DFT (r2SCAN) predicts that the (11-20) surface plane of Hf4AlC2Se (P-6m2) (6.6-Å-thick slab) has a surface energy of 2.2 J/m².
DFT (r2SCAN) gives the (001) surface of CaMgS2 (Cmcm) (13.7 Å film) a surface energy of 0.4 J/m².
PET-OMat-S (machine-learned potential) gives the (100) surface plane of CaCoNiSi2 (I-4m2) (3.9-Å-thick slab) a surface energy of 1.4 J/m².
DFT (r2SCAN) predicts that the (100) surface plane of Ba8Ca (I4/mmm) (6.4-Å-thick slab) has a surface energy of 0.4 J/m².
WC gives the (100) surface plane of Ag2InGaTe4 (I-42m) (12.5-Å-thick slab) (remark: doubtful: it includes the strain energy of another functional's geometry) a surface energy of 0.5 J/m².
r2SCAN+D4 predicts that the (11-20) surface plane of CaAg2Se2 (P-3m1) (6.4-Å-thick slab) (remark: doubtful: it includes the strain energy of another functional's geometry) has a surface energy of 0.7 J/m².
DFT (r2SCAN) gives the (110) surface plane of Pt5Al (P4/mmm) (5.9-Å-thick slab) a surface energy of 1.9 J/m².
r2SCAN+D3(BJ) predicts that the (100) surface plane of Cu8Sn (I4/mmm) (7.8-Å-thick slab) has a surface energy of 2.0 J/m².